DFT results

Crystal; Space group; Theory; Remark; Result
Pu3CeP4; Cmmm; HSE06; -; calculated band gap 0.00 eV
Pd2CaSb; R-3m; r2SCAN; -; "width of hyperbolic range 0.32 eV; mean interband ε2 from 800 to 2500 nm 11"
V4Co3CaO12; P1; r2SCAN+U; -; "shear modulus 102 GPa; Young's modulus 264 GPa; Poisson ratio 0.29; density 5.11 g/cm³; hydrostatic bulk modulus 211 GPa; universal anisotropy index 0.13"
Ni15Mg2La2; R-3m; r2SCAN; -; "electrons per atom (filled shells, La 5d) 2.6; band centre from the Fermi level (filled shells, La 5d) -2.85 eV; electrons per atom (filled shells, La 4f) 0.3; band centre from the Fermi level (filled shells, La 4f) -1.82 eV; electrons per atom (filled shells, Ni 3d) 8.9; band centre from the Fermi level (filled shells, Ni 3d) -1.94 eV"
Pt4Pd7Rh; P-3m1; r2SCAN; -; "sizes of spin moments (with spin-orbit coupling, Rh) 1.11 μB; sizes of spin moments (with spin-orbit coupling, Pt) 0.18 μB; net spin moment (with spin-orbit coupling) 3.73 μB per formula unit"
Al5AgY6; Cmmm; r2SCAN; -; "mean Bader basin volume (Y) 17.6 Å³; mean Bader basin volume (Ag) 28.0 Å³; mean Bader basin volume (Al) 30.0 Å³"
TbAg3(CN)6·3H2O; P63/mcm; r2SCAN+rVV10; 4f levels left out; calculated band gap 2.40 eV
KSbTe2S6; R3; r2SCAN+rVV10; -; volume 28.6 Å³ per atom
Ni8Y2P; Amm2; r2SCAN; -; "resistivity times mean free path along worst axis 22.0 ×10⁻¹⁶ Ω m²; spin polarisation of current 16 %"
ordered Am2Zr1.5Ti0.5O7; R-3m; r2SCAN; -; "hole mass (in the ab plane) 5.2 m_e; hole mass (along c) 6.0 m_e"
UAg2Cs2S4; C2/m; r2SCAN+rVV10; -; "sizes of spin moments (with spin-orbit coupling, U) 1.79 μB; net spin moment (with spin-orbit coupling) 1.87 μB per formula unit"
La4SbAs2S; Imma; r2SCAN+rVV10; -; "colour CIELAB (L*) 63; colour CIELAB (a*) 1; colour CIELAB (b*) -1; colour CIELAB (C*) 1"
C16H20Br6N6O2Re; P-1; r2SCAN+rVV10; -; "energy above hull 308 meV/atom; cohesive energy 4.49 eV/atom; density 2.69 g/cm³; formation energy with spin-orbit coupling -0.151 eV/atom"
Bi2In; P6/mmm; r2SCAN+rVV10; -; formation energy 0.07 eV per atom
AgY6S5; C2/m; r2SCAN; -; bulk modulus 88 GPa
Sn3MgTe4; P4/mmm; r2SCAN+rVV10; -; "states at the Fermi level per eV per atom of its element (Sn 5s) 0.001; states at the Fermi level per eV per atom of its element (Sn 5p) 0.007; states at the Fermi level per eV per atom of its element (Te 5s) 0.001; states at the Fermi level per eV per atom of its element (Te 5p) 0.001"
Ga2AuMg8; C2/m; r2SCAN; -; "absorption of a small sphere in water (400 to 700 nm) 8.5 μm²/μm³; absorption of a small sphere in water (700 to 1350 nm) 2.8 μm²/μm³"
TiP2S8; P-4n2; r2SCAN+rVV10; -; distance to the next valence band 0.00 eV
CaN2Cl2; C2/m; r2SCAN+rVV10; -; electron effective mass 2.00 electron masses
ScCmSe3; Cmcm; r2SCAN; -; largest spin moment within a sphere 6.76 μB
KTeOF3; P42/n; HSE06; -; "calculated least direct gap 5.77 eV; calculated band gap with spin-orbit coupling 5.69 eV; calculated least direct gap with spin-orbit coupling 5.72 eV"
Bi2OSe2; Ibam; r2SCAN; -; "mean Bader charge (Bi) 1.45 e; mean Bader charge (O) -1.23 e; mean Bader charge (Se) -0.84 e"
CuSr4; Pm-3m; r2SCAN; -; states at the Fermi level 0.78 per eV per atom
CaBa14Na17N6; P-1; r2SCAN; -; "elastic constant (C44) 4.5 GPa; elastic constant (C55) 3.1 GPa; elastic constant (C66) 3.8 GPa; elastic constant (C14) -0.1 GPa; elastic constant (C15) 0.9 GPa; elastic constant (C16) 1.7 GPa"
YTe2; Immm; r2SCAN+rVV10; -; "permittivity at 633 nm (ε1) 4.0; permittivity at 633 nm (ε2) 3.3"
PuBaS3; Pnma; r2SCAN+rVV10; -; "sizes of spin moments (with spin-orbit coupling, Pu) 3.74 μB; net spin moment (with spin-orbit coupling) 3.84 μB per formula unit"
C16H17NO5; P-1; r2SCAN+rVV10; -; "energy above hull 167 meV/atom; cohesive energy 4.98 eV/atom; density 1.48 g/cm³"
La5Sb3Br; P63/mcm; r2SCAN+rVV10; -; "plasma frequency 2.29 eV; rms Fermi velocity 3.23 ×10⁵ m/s; resistivity times mean free path 33.5 ×10⁻¹⁶ Ω m²; lowest plasma frequency 1.69 eV; highest plasma frequency 3.16 eV; resistivity times mean free path along best axis 18.7 ×10⁻¹⁶ Ω m²"
AlNiMn2; I-4m2; r2SCAN; -; "absorption of a small sphere in water (400 to 700 nm) 11 μm²/μm³; absorption of a small sphere in water (700 to 1350 nm) 4.2 μm²/μm³"
Zn2Ag9Sr3; Immm; r2SCAN; -; "interband ε2 (3 eV) 3.4; interband ε2 (5 eV) 3.6"
CoNa5O4; Pbca; r2SCAN+U; -; electron effective mass 46.00 electron masses
C7H16F3NO3S; P-1; r2SCAN+rVV10 shifted to the HSE06 gap; -; "refractive index at 589 nm (at 32° from a) 1.49; refractive index at 589 nm (at 13° from b) 1.51; refractive index at 589 nm (at 31° from c) 1.51"